First-principles data

Task: estimate the HSE06 hybrid DFT result for the Mn<sub>Ga</sub>–F<sub>N</sub> complex in wurtzite GaN (P6<sub>3</sub>mc) (charge -1, spin 5/2, about C1 symmetry, nucleus: Ga with 3 N at 1.96 to 2.03 Å and 1 F at 2.13 Å, 3.17 Å from the atom with the most spin) (remark: the isotropic part lacks core polarization).
Answer: gallium-69 hyperfine parameter along the principal axis of weakest coupling 26.7 MHz, intermediate-magnitude principal value of the ⁶⁹Ga hyperfine tensor 27.6 MHz and largest-magnitude principal value of the ⁶⁹Ga hyperfine tensor 30.9 MHz

Task: estimate the r2SCAN+rVV10 result for a free-standing 9-cation-layer film of hexagonal P-3m1 La<sub>2</sub>O<sub>3</sub> with (11-20) faces (indexed on a 3.9 × 3.9 × 6.1 Å cell, bare) (remark: not checked against measurements).
Answer: mean interplanar spacing of cation planes 1 and 2 over both film surfaces, indexed from each surface inwards 1.860 Å, mean interplanar spacing of cation planes 2 and 3 over both film surfaces, indexed from each surface inwards 2.013 Å, mean interplanar spacing of cation planes 3 and 4 over both film surfaces, indexed from each surface inwards 1.958 Å and mean interplanar spacing of cation planes 4 and 5 over both film surfaces, indexed from each surface inwards 1.967 Å

Task: estimate the PBEsol on HSE06 geometries result for Nb on Hf's site next to interstitial H in monoclinic HfO2 (P21/c) (charge -1, spin 1/2, about C1 symmetry, nucleus: Nb with 1 H at 1.76 Å and 7 O at 2.08 to 2.32 Å, part of the defect and with the most spin) (remark: transition-metal guests' couplings missed their lab check; the orbital term is left out, and may be large).
Answer: anisotropic hyperfine constant b of ⁹³Nb (A∥ = a + 2b) -89.7 MHz

Task: estimate the GGA-PBEsol result for the band of the Mo-O stretch of O bonded to Mo (one mode per cell) at the reacting site before the step MoO2Cl* → MoO2* + Cl* (earlier: MoO2Cl2 dissociates at its bond to Cl) on Ge(100)-p(2×2) (clean, buckled dimers) (1.3 nm² cell).
Answer: average length of the stretching bonds 1.686 Å

Q: What does RPBE on rescaled r2SCAN geometries give for C trapped at a vacancy of B in HfB2 (P6/mmm) (C next to 3 B, including the vacancy's formation, C taken from diamond, removed B referred to the pure element) (remark: not checked against measurements)?
A: The heat of solution without zero-point correction is 2.00 eV.

Task: estimate the r2SCAN+rVV10 result for one Cl atom interacting with a free-standing 1H-WS<sub>2</sub> monolayer containing one V_S on its top face (where it lands from below).
Answer: calculated E<sub>g</sub> at Γ (80-atom periodic sheet) 0.85 eV

Q: What does r2SCAN meta-GGA give for a vanadium dopant on a Zr site in monoclinic O<sub>2</sub>Zr (net spin 2 μB at charge -1 and 3 μB at charge -2) (remark: the host also self-traps holes; such values missed their lab check)?
A: The luminescence band width at 0 K for capture of a hole by the defect with charge -2 is 0.49 eV.

Q: What does G0W0@ωB97X-D3(BJ)//ωB97X-D3(BJ) give for gaseous AsH(iPr) (name: hydrido(isopropyl)arsenic) (remark: not checked against measurements)?
A: The IE of occupied level 13, numbered from the top with degenerate levels merged is 20.0 eV, the IE of occupied level 14, numbered from the top with degenerate levels merged is 20.4 eV, the IE of occupied level 15, numbered from the top with degenerate levels merged is 22.6 eV and the IE of occupied level 16, numbered from the top with degenerate levels merged is 25.2 eV.

Q: What does r2SCAN with semicore states give for an O atom (bonded to 3 In at 2.07 to 2.14 Å) (the lower in coupling of 2 such) in amorphous In-Ga-O with In:Ga = 3:1 (defect-free, quenched sample 5) (remark: such values missed their lab check; a learned potential made the glass)?
A: The electric quadrupole coupling constant C_Q of the O-17 nucleus is 3.04 MHz.

Q: What does PBE0-D3(BJ)/SMD//B3LYP-D4 give for the aqueous cleavage of the Si-O bond of Si(OSiH3)2F-OSiH3 (a cluster model of SiO2) by H2SO4 (3 further explicit waters, etchant at 1 mol/L, its parts already together, associative path) (remark: this method missed its lab check; the change with temperature is unreliable)?
A: The log10 of the Eyring rate constant per bond (s⁻¹) at 80 °C and 1 M preassociated etchant is -0.2 and the log10 of the Eyring rate constant per bond (s⁻¹) at 160 °C and 1 M preassociated etchant is 0.3.

Task: estimate the DD-r2SCAN result for the V<sub>As</sub>–Se<sub>As</sub> complex in ZB AsGa (net spin 1 μB at charge -1 and 0 μB at charge -2, in a metastable form at charge -1) (remark: one charge is never the lowest (negative U); the same atoms are lower as another defect; it has rearranged away from the named sites; such values missed their lab check).
Answer: vertical luminescence energy for conduction-band electron capture, initial defect charge -1 0.60 eV, vertical defect-to-conduction-band transition energy, initial charge -2 0.84 eV, vertical emission energy for radiative capture of a hole by the defect in charge state -2 0.51 eV and optical ionization energy (vertical) for hole detrapping from charge -1 0.75 eV

Task: estimate the r2SCAN meta-GGA result for the Ti-F pair (Ti on Mo's site and F off-centre on a vacant Mo site) in Mo (Im-3m) (108-site supercell).
Answer: Ti–F separation in the most stable configuration found 2.07 Å